Compound, Symmetry, Case, Functional, Remark, Substitution energy [eV]
iridium oxide, P4_2/mnm, "Cu-for-Ir substitution (Cu_Ir), 1 out of 16", N12, doubtful: it includes the strain energy of another functional's geometry, 1.12